Computed values

Q: What does PBEsol+DMFT at 600 K with a fixed double counting give for triclinic Ti3AlS6 (P-1) (double counting: fixed, bands: pbesol, kelvin: 600)?
A: The spectral weight on magnetic ions normalised to the total at the poorer edge of the DMFT energy gap, assigned 0 if there is no gap or a broad band sets it is 0.00 %.

Q: What does r2SCAN+rVV10 give for monoclinic Ru2P2S (P21/c)?
A: The mass density is 6.83 g cm⁻³, the decomposition energy ΔEd (compound minus competing phases) is 83 meV/atom and the E_coh is 5.36 eV/atom.

Q: What does r2SCAN meta-GGA give for orthorhombic Fe2SrTeO6 (Cmc21)?
A: The B0 is 93 GPa.

Q: What does r2SCAN+rVV10 give for rhombohedral AlCdSbTe (R3m)?
A: The B0 is 49 GPa.

Q: What does r2SCAN meta-GGA give for triclinic NbTa2O8 (P-1)?
A: The atomic volume is 12.2 Å^3/atom.

Q: What does r2SCAN+rVV10 give for tetragonal CdNa2OF2 (I4/mmm)?
A: The atomic volume is 12.3 Å^3/atom.

Q: What does r2SCAN meta-GGA give for a (101)-oriented surface of orthorhombic Cu3Co2Y (Pmma)?
A: The surface formation energy is 1.53 J/m^2.

Task: estimate the r2SCAN+U result for monoclinic ScCoCu2O5 (Cc).
Answer: maximum magnetic moment on an individual atom 2.55 Bohr magnetons, μ0M 0.00 T and ferromagnetic stabilization energy relative to the lowest competing magnetic order -38 meV per magnetic atom

Q: What does r2SCAN meta-GGA give for tetragonal Ru2NbTa (I4/mmm)?
A: The net magnetization is 0.00 Bohr magnetons per atom.

Task: estimate the a learned potential, quasi-harmonic to first order, on a structure that the potential relaxed and DFT didn't result for B19 IrW.
Answer: thermal expansion coefficient along the c axis at 300 K from a machine-learned potential 5.6 10⁻⁶/K

Task: estimate the r2SCAN+rVV10 result for monoclinic TiNiTe4 (P2/c).
Answer: net magnetization 0.00 Bohr magnetons per atom

Q: What does r2SCAN+rVV10 give for orthorhombic CdHgSe2 (Pna21)?
A: The mass density is 6.81 g cm⁻³, the decomposition energy ΔEd (compound minus competing phases) is 19 meV/atom and the E_coh is 2.34 eV/atom.